First-principles data

compound; space group; theory; remark; mixing enthalpy with respect to C2/m LiO and C2/m NaO [meV per atom]
Na2LiO3; Cm; r2SCAN+D3(BJ); doubtful: it includes the strain energy of another functional's geometry; 39.91